Formula, Space group, System, Functional, Remark, Result
"Ge-doped GaN (P63mc, 1.39% of N sites substituted, 6.1×10²⁰ cm⁻³)", -, "periodically doped with neutral impurities, r2SCAN cell parameters from before doping, excluding SOC", TASK on r²SCAN geometries, not checked against measurements; one dopant per cell can't show mixed charge states, free carriers per dopant in the host bands 0.00
Rh(211) with adsorbed CH3CHC(O)CHCHC, -, -, r²SCAN+rVV10//rev-vdW-DF2, the same calculation in rev-vdW-DF2 missed its lab check; the slab's lower magnetic state isn't used, "formation energy (gas-phase references: CH4, H2O, H2) 5.37 eV"
elementary step CH3CH(CH3)CH3* + * → CH3CH(CH2)CH3* + H* on RuAl(100) with Al termination, -, -, rev-vdW-DF2, not checked against measurements, reaction energy for separately adsorbed reactants and products 0.11 eV
In-Ga-O in the amorphous phase (In:Ga at. ratio 1:1), -, "In atom (neighbours O at 2.08, 2.10, 2.13 and 2.33 Å; nearest metal Ga at 3.05 Å; 1.89 Å from the defect) with the most spin in its sphere at an O vacancy (charge +1; the missing O was bonded to 1 In and 2 Ga; nearest metals Ga at 1.7 Å, In at 1.9 Å, Ga at 2.6 Å, Ga at 3.3 Å and In at 3.4 Å)", HSE06 on r²SCAN geometries, not checked against measurements; a learned potential made the glass; this method's Ga and In couplings were 30 to 70% too small in two measured radicals; the isotropic part lacks core polarization; this form is never the stable one in HSE06, isotropic ¹¹⁵In HFCC 2148 MHz; principal hyperfine parameter Aii of ¹¹⁵In (smallest in magnitude) 2054 MHz; ¹¹⁵In A-tensor principal value (middle by absolute value) 2056 MHz; principal value of A(¹¹⁵In) with the largest magnitude 2334 MHz
amorphous InGaZnO4 (cooled at 270 K/ps), -, "11 non-hydroxyl O atoms (those within 4 Å of the defect) at interstitial H (charge -1; as a hydroxyl; nearest metals Ga at 2.3 Å, Ga at 2.3 Å, Zn at 2.4 Å, Zn at 2.5 Å and In at 3.2 Å)", r2SCAN meta-GGA, "not checked against measurements; a learned potential made the glass; metals trap two of the electrons, and in HSE06 such forms are almost never as stable as charge +1; includes a lasting rearrangement of the glass; without the cell's charged background, about 0.2 eV higher per unit of positive charge", average initial-state O 1s BE shift vs. the same atoms in the defect-free cell 0.01 eV
Ge, Fd-3m, "Ni_Ge at the 30° Shockley partial, Burgers vector 1/6⟨112⟩, line along ⟨110⟩, glide plane (111), core structure: glide set, with its core atoms paired along the line, one defect per 16.1 Å of line", HSE06 on r²SCAN geometries, not checked against measurements; an electronic state is unsure, "most stable charge state at the dislocation core with the Fermi level at mid-gap -2 e; lowest-formation-energy charge state in the bulk crystal, EF at midgap -1 e; ε(-1/-2) − E_VBM,bulk at the core 0.37 eV; (0/-1) transition level above the bulk valence band maximum for the defect in bulk material 0.10 eV; (-1/-2) transition level above the bulk valence band maximum for the defect in bulk material 0.40 eV"
gaseous SiO2, -, name: silicon dioxide, r²SCAN-D4//ωB97X-D3(BJ), not checked against measurements, vertical electron affinity 1.57 eV; adiabatic electron affinity (EA_a) 2.15 eV; vertical photodetachment energy of the anion 2.85 eV
"cubic HfO2 (111) slab model (space group P-43m, 4 cation layers, no substrate)", -, "adsorbates: none, symmetry: constrained", r²SCAN+rVV10, not checked against measurements; keeps its phase only while its symmetry is held, average bond distance in metal layer 1 counting from the face with the higher vacuum energy 2.168 Å; average bond distance in metal layer 2 counting from the face with the higher vacuum energy 2.163 Å; average bond distance in metal layer 3 counting from the face with the higher vacuum energy 2.164 Å; average bond distance in metal layer 4 counting from the face with the higher vacuum energy 2.170 Å
Cu, Fm-3m, "Mn impurity on the (111) surface, (557) vicinal, no reconstruction, ⟨110⟩/{100} steps, terrace width 12.4 Å, Mn terrace adatom (hcp hollow), Mn–Mn separation 7.6 Å along the step direction", DFT (PBEsol), -, height h above the ideal (unrelaxed) terrace 1.86 Å; d_min(Mn-Cu) 2.42 Å
amorphous SiO2 with 4.1 Si-CH3 groups/nm², -, "surface O atom (bonded to 2 Si; 2.8 Å below the adsorbate-free surface's top heavy atom) beside reacted RuO4 (turned into CH3O4Ru (with CH3 from the slab, on Si)), at a coverage of 0.69/nm²", HSE06 ΔSCF on r²SCAN+rVV10 geometries, "its lab check passed, but had no case like this; one small patch, and a learned potential made the glass; other products may be lower", "O 1s binding energy (referenced to the vacuum level of the adsorbate-free surface, calibrated to one measured line) 537.30 eV; O 1s core-level shift with respect to the substrate line 0.02 eV"
bare Co(0001) slab, -, "inhibitor layer of ethanol (bound by EtOH → C2H5O* + ½ H2), 1.47 nm² periodic slab model", r²SCAN+rVV10, this method missed its lab check on layers' densities and losses, "saturation coverage, until sites run out or further molecules gain over 0.5 eV less than the first 5.4 molecules per nm²"
O vacancy near the interface of m-HfO2(001) on a-SiO2, -, "2.5 Å into the monoclinic HfO2 from interface 1, total charge 0, reaction: among the atoms of the O vacancy + H2, a step that breaks Hf-H and forms Hf-H and Hf-H", r²SCAN+rVV10, one path at one site in one model; a more direct path may be much lower; a doubtful saddle; no saddle lies above both ends; not checked against measurements, transition-state energy relative to the isolated neutral site and gas-phase H2 0.10 eV